Simulation summary

1. PaBr2Cl (space group Imm2): r²SCAN+rVV10 electron effective mass m$_n$* (density of states) 6.7 m_e, 300 K effective density of conduction-band states N$_C$ 4.3e+20 per cm³, energy offset of the next same-spin conduction band 0.00 eV, hole mass 29 m_e, valence-band density-of-states effective mass 19 m_e, valence-band effective DOS at room temperature 2e+21 per cm³
2. Fr2AgInCl6 (space group No. 225): r²SCAN+rVV10 energy offset between the first and second valence bands 0.00 eV